When rhombohedral Ni<sub>12</sub>Ge<sub>4</sub>SiTe<sub>7</sub> in R3m is calculated with DFT (r2SCAN), the magnetization M is 0.0 μB per atom.
We ran HSEsol on tetragonal InS in I4/mcm and found that its magnetization M is 0.0 μB per atom.